{"formula": "monoclinic BaV4O8", "sg": "C2/m, monoclinic", "xc": "r2SCAN+U", "free energy of adsorption ΔG_ads of OH [eV]": -0.10, "OER overpotential [V]": 1.51, "ΔG(OH* → O*) [eV]": 0.34, "absolute difference between 1.6 eV and the free energy change of the OH-to-O step [eV]": 1.26}
{"formula": "tetragonal Zr5Ga3(211) surface", "sg": "I4/mcm, tetragonal", "xc": "r²SCAN", "vacuum work function [eV]": 3.34}
{"formula": "trigonal Sc2Hf3N4", "sg": "P-3m1, trigonal", "case": "dilute limit of Mn doping", "xc": "r²SCAN", "enthalpy of solution of Mn [eV]": 1.24, "manganese solution energy E_sol at saturation [eV]": 1.47, "relaxation volume of the Mn solute [Å^3]": -5.4}
{"formula": "orthorhombic Sr3Ga2Si2", "sg": "Immm, orthorhombic", "xc": "r²SCAN", "mean formation energy of a set of vacancies [eV]": 1.61}